Computed values

With r2SCAN+SOC, we obtain for a neutral Al-on-Sn antisite defect in Sn2AlLa9 (P4/mmm) (24 atoms per supercell, pure elements as reference) (remark: doubtful: it includes the strain energy of another functional's geometry) an E_form of 1.29 eV.
Calculations on a Cu-for-Ni substitution (site 1 of 2) in Ni3Pt5Fe2 (P4/mmm) (doped with 16.7% copper) with DFT-PBEsol yield a density of states within about 0.4 eV of the Fermi energy of 1.232 states/eV per atom, a spin polarization near the Fermi level of -23.54 %, a total magnetic moment per cell of 17.5 μ_B and a highest spin magnetic moment among all atomic sites of 2.916 μ_B.